First-principles data

PBEsol predicts that orthorhombic PbSiCSn (No. 25) (at the lattice parameters of GeSiCSn) has an average nearest-neighbour interatomic distance of 2.092 Å and an average distance from the Pb site to its 4 nearest neighbors of 2.653 Å. r2SCAN gives orthorhombic TiSiO$_{4}$ (No. 51) (at the lattice parameters of SnSiO$_{4}$) an average nearest-neighbour interatomic distance of 1.720 Å and an average distance from the Ti site to its 4 nearest neighbors of 1.851 Å.